DFT results

1. CrN (I4/mmm, tetragonal), in the MoN lattice: PBE (remark: doubtful) density of states within about 0.2 eV of the Fermi level 0.768 states/eV per atom, mean Fermi velocity 3.391 10⁵ m/s
2. NaCrN2 (I-42d, tetragonal), -1.6% isotropic strain within the (001) plane: PBE density of states within about 0.2 eV of the Fermi level 0.402 states/eV per atom, spin polarisation near the Fermi level 45.76 %, largest spin moment on one atom 1.027 μB, energy relative to the unstrained cell 2.257 meV/atom, mean in-plane stress, positive in tension -1.542 GPa
3. Re2SSe3 (P3m1, trigonal): PBE density of states within about 0.2 eV of the Fermi level 0.722 states/eV per atom
4. IrCo2Al (Immm), -1.5% uniaxial strain along [100]: PBEsol (remark: doubtful: the average over energy may be far from the value at the Fermi level itself, and can even change the other way) density of states within about 0.2 eV of the Fermi level 1.034 states/eV per atom
5. Nb2CN (P3m1, trigonal), uniaxial strain ∥ [1-100]: -3%, transverse dimensions constant: PBE density of states within about 0.2 eV of the Fermi level 0.643 states/eV per atom, energy relative to the unstrained cell 8.902 meV/atom, uniaxial stress, positive in tension -7.309 GPa
6. CdSn3S4 (P4mm, tetragonal): LDA (remark: doubtful) density of states within about 0.2 eV of the Fermi level 0.125 states/eV per atom
7. O3-LiNiO2, -0.75% isotropic strain within the (0001) plane: PBE (remark: doubtful: the average over energy may be far from the value at the Fermi level itself, and can even change the other way) density of states within about 0.2 eV of the Fermi level 0.618 states/eV per atom
8. GeIn2Te4, sheet, +1.5% biaxial strain in its plane: PBEsol density of states within about 0.2 eV of the Fermi level 0.224 states/eV per atom, energy relative to the unstrained cell 3.168 meV/atom, mean in-plane stress, positive in tension 1.428 N/m
9. GaZn2 (I4/mmm, tetragonal), in the GaAl2 lattice: PBEsol density of states within about 0.2 eV of the Fermi level 0.316 states/eV per atom
10. Cd3In (Immm, orthorhombic), uniaxial strain ε = +1.6% along [100]: PBEsol+D3(BJ) density of states within about 0.2 eV of the Fermi level 0.307 states/eV per atom, uniaxial stress, positive in tension 1.753 GPa
11. Te (Pm-3m, cubic), under 4.5 GPa pressure: r2SCAN density of states within about 0.2 eV of the Fermi level 0.526 states/eV per atom
12. LaNiLi (P-62m, hexagonal): LDA density of states within about 0.2 eV of the Fermi level 0.630 states/eV per atom
13. Cr2Bi (I4/mmm): PBE (remark: doubtful) density of states within about 0.2 eV of the Fermi level 1.157 states/eV per atom, mean Fermi velocity 3.096 10⁵ m/s
14. Hf2Pd (I4/mmm): PBEsol (remark: doubtful: the cell isn't fully relaxed) density of states within about 0.2 eV of the Fermi level 1.617 states/eV per atom, mean Fermi velocity 2.505 10⁵ m/s
15. CrCoAs (P4/nmm, tetragonal): LDA density of states within about 0.2 eV of the Fermi level 1.071 states/eV per atom, spin polarisation near the Fermi level 53.74 %, largest spin moment on one atom 1.739 μB
16. B2NAs (P3m1, trigonal), in the B2NP lattice: PBEsol (remark: doubtful) density of states within about 0.2 eV of the Fermi level 0.077 states/eV per atom
17. CdAlS2F (P4/mmm, tetragonal): revPBE density of states within about 0.2 eV of the Fermi level 0.154 states/eV per atom
18. WAl2 (Cmmm, orthorhombic): RPBE density of states within about 0.2 eV of the Fermi level 0.655 states/eV per atom
19. NbMoN2 (P-6m2), at 7.5 GPa: PBEsol density of states within about 0.2 eV of the Fermi level 0.423 states/eV per atom, mean Fermi velocity 5.126 10⁵ m/s
20. SrInBi (P63/mmc, hexagonal), in the SrAgBi lattice: PBE+D3(BJ) density of states within about 0.2 eV of the Fermi level 0.585 states/eV per atom
21. RuNi2 (Amm2, orthorhombic): LDA density of states within about 0.2 eV of the Fermi level 1.468 states/eV per atom
22. MnPtNi6 (P4/mmm, tetragonal): LDA density of states within about 0.2 eV of the Fermi level 1.698 states/eV per atom, spin polarisation near the Fermi level -31.95 %, largest spin moment on one atom 3.008 μB
23. La2CF (R-3m, rhombohedral): PBE density of states within about 0.2 eV of the Fermi level 0.366 states/eV per atom, mean Fermi velocity 5.569 10⁵ m/s
24. Sc2PCl (Fmmm), at 6 GPa: LDA density of states within about 0.2 eV of the Fermi level 0.551 states/eV per atom
25. orthorhombic NiGe (Pnma): r2SCAN density of states within about 0.2 eV of the Fermi level 0.297 states/eV per atom
26. PdNi3Si4 (Pm, monoclinic): r2SCAN density of states within about 0.2 eV of the Fermi level 0.271 states/eV per atom
27. CuAlO2 (P4mm, tetragonal), in the CuGaO2 lattice: PBE+D3(BJ) density of states within about 0.2 eV of the Fermi level 0.333 states/eV per atom, mean Fermi velocity 4.920 10⁵ m/s
28. Sn6PbSi3 (Cm, monoclinic), uniaxial strain ε = -1.5% along [100]: r2SCAN+D3(BJ) density of states within about 0.2 eV of the Fermi level 0.019 states/eV per atom
29. NbWMo (P3m1, trigonal), under 6 GPa pressure: r2SCAN density of states within about 0.2 eV of the Fermi level 0.455 states/eV per atom, mean Fermi velocity 8.233 10⁵ m/s
30. cubic CaVO3, under 12 GPa pressure: r2SCAN density of states within about 0.2 eV of the Fermi level 0.291 states/eV per atom, spin polarisation near the Fermi level 31.72 %
31. SrPdZnGe2 (I-4m2): PBE+SOC density of states within about 0.2 eV of the Fermi level 0.347 states/eV per atom
32. Ti2Ru2CN (I-4m2, tetragonal): LDA density of states within about 0.2 eV of the Fermi level 0.680 states/eV per atom